- TaW2SnS8, neutral S vacancy (next to 2 Sn and 1 W) in a sheet, 36 atoms per supercell: DFT (PBEsol) height between the outermost atoms 3.222 Å, mean outward shift of the defect site's first shell of neighbours 0.235 Å, largest shift of a host atom 0.697 Å
- YHBrI in P63mc, #186, sheet, 4 monolayers: HSE06+D3 height between the outermost atoms 26.72 Å, mean spacing of the layers 7.575 Å
- InSiTe3, neutral In-on-Si antisite in a sheet, 30-atom cell: r2SCAN meta-GGA height between the outermost atoms 3.923 Å, mean outward shift of the defect site's first shell of neighbours 0.222 Å, largest shift of a host atom 0.308 Å
- Hf2TaSe6, neutral Se vacancy (next to 3 Hf) in a sheet, 27 atoms per supercell: r2SCAN meta-GGA height between the outermost atoms 3.441 Å, mean outward shift of the defect site's first shell of neighbours 0.394 Å, largest shift of a host atom 0.498 Å
- TaPtS2Se2, Cl substituting for Se (next to 2 Pt and 1 Ta) in a sheet, 6.25% Cl: DFT (PBEsol) height between the outermost atoms 3.803 Å, mean distance from the doped site to its 3 nearest neighbours 2.870 Å, change in area per atom 0.223 %
- GeTiTe3, I substituting for Te in a sheet, 1 in 24: r2SCAN meta-GGA height between the outermost atoms 4.045 Å, mean distance from the doped site to its 3 nearest neighbours 2.932 Å
- Bi2SSe2, neutral Se vacancy (6-fold site) in a sheet, 35 atoms per supercell: HSE06 hybrid DFT height between the outermost atoms 6.909 Å, mean outward shift of the defect site's first shell of neighbours -0.084 Å, largest shift of a host atom 0.265 Å
- W2Mo3S9Se, N-for-S substitution (site 8 of 9) in a sheet, dopant: N, 5.56%: r2SCAN meta-GGA height between the outermost atoms 3.584 Å, mean distance from the doped site to its 3 nearest neighbours 1.992 Å, change in area per atom -0.653 %
- Sc2Sb2Se3Te3, Pb-for-Sb substitution (3-fold site) in a sheet, dopant: Pb, 25%: r2SCAN meta-GGA height between the outermost atoms 7.229 Å, mean distance from the doped site to its 3 nearest neighbours 2.957 Å, change in area per atom -1.419 %
- AgBSe2, neutral Ag vacancy in a sheet, 32-atom cell: DFT (PBEsol) height between the outermost atoms 3.296 Å, mean outward shift of the defect site's first shell of neighbours -0.095 Å, largest shift of a host atom 0.296 Å
- ZrSe3, Sb substituting for Se (3-fold site) in a sheet, 8.33% Sb: r2SCAN meta-GGA height between the outermost atoms 6.756 Å, mean distance from the doped site to its nearest neighbour 2.555 Å, change in area per atom -1.223 %
- CaTiF6, (001) film, about 8 Å thick, with hydrogen in place of the outermost fluorine: DFT (PBEsol) height between the outermost atoms 7.848 Å, distance from a replaced site to the nearest atom of the rest of the film 1.706 Å
- PH4I in P4/nmm, #129, sheet, layer number N = 1: HSE06+D3 (remark: doubtful: two programs disagree under rVV10) height between the outermost atoms 3.174 Å
- Sb4Se3Te3, Sn substituting for Sb (site 1 of 4) in a sheet, 12.5% Sn: r2SCAN meta-GGA height between the outermost atoms 7.149 Å, mean distance from the doped site to its 6 nearest neighbours 2.926 Å, change in area per atom 0.078 %
- CuC3NH4I, neutral N vacancy in a sheet, 40 atoms per supercell: r2SCAN meta-GGA height between the outermost atoms 5.357 Å, mean outward shift of the defect site's first shell of neighbours -0.281 Å, largest shift of a host atom 1.369 Å
- Cu2SnBr6, neutral Br vacancy in a sheet, 36-atom cell: r2SCAN meta-GGA height between the outermost atoms 3.889 Å, mean outward shift of the defect site's first shell of neighbours 0.660 Å, largest shift of a host atom 1.196 Å
- ScSeCl, neutral Cl-on-Se antisite in a sheet, 36-atom cell: r2SCAN meta-GGA height between the outermost atoms 5.430 Å, mean outward shift of the defect site's first shell of neighbours 0.074 Å, largest shift of a host atom 0.102 Å
- YHSe2, neutral Se vacancy (4-fold site) in a sheet, 32-atom cell: r2SCAN meta-GGA height between the outermost atoms 6.871 Å, mean outward shift of the defect site's first shell of neighbours -0.023 Å, largest shift of a host atom 0.391 Å
- Hf4ZrSe8Te2, neutral antisite Zr on the Hf sublattice (site 2 of 4) in a sheet, 30 atoms per supercell: DFT (PBEsol) height between the outermost atoms 3.740 Å, mean outward shift of the defect site's first shell of neighbours 0.018 Å, largest shift of a host atom 0.022 Å
- CuAsO2, neutral O vacancy in a sheet, 32 atoms per supercell: r2SCAN meta-GGA height between the outermost atoms 1.644 Å, mean outward shift of the defect site's first shell of neighbours -0.289 Å, largest shift of a host atom 0.522 Å
- TaMo2S6, neutral S vacancy (next to 2 Mo and 1 Ta) in a sheet, 27 atoms per supercell: r2SCAN meta-GGA height between the outermost atoms 3.164 Å, mean outward shift of the defect site's first shell of neighbours 0.137 Å, largest shift of a host atom 0.421 Å
- MoVS4, neutral S vacancy (next to 2 Mo and 1 V) in a sheet, 36-atom cell: r2SCAN meta-GGA height between the outermost atoms 3.121 Å, mean outward shift of the defect site's first shell of neighbours 0.167 Å, largest shift of a host atom 0.449 Å
- Pt3TeS5, neutral S vacancy (site 3 of 5) in a sheet, 27-atom cell: HSE06 hybrid DFT height between the outermost atoms 2.871 Å, mean outward shift of the defect site's first shell of neighbours -0.036 Å, largest shift of a host atom 0.117 Å
- VPtSe3Te, I-for-Se substitution (site 3 of 3) in a sheet, dopant: I, 8.33%: r2SCAN meta-GGA height between the outermost atoms 3.386 Å, mean distance from the doped site to its 3 nearest neighbours 2.911 Å, change in area per atom 1.126 %